Simulation summary

According to r2SCAN, Nb→Rh substitution (Nb in place of Rh) at the Σ3 (111)[1-10] symmetric tilt GB in CsCl-structure RhAl (substituting on the most compressed Rh site, one solute atom per 0.61 nm²) (remark: not checked against measurements) has a segregation energy from a substitutional site in bulk RhAl (negative if bound) of -0.68 eV.